Calculated properties

Compound, Case, Method, Remark, Average Br–Cu ICOHP of added Br bonded to 4 Cu [eV], Average Br–Cu ICOBI of added Br atoms coordinated to 4 Cu
"initially bare Cu(111), after adsorbing 9.1 Br per nm²", 0.66 nm² cell, r2SCAN+rVV10, "a rebuilt layer, which a real surface needn't reach; from a provisional projection", -1.07, 0.16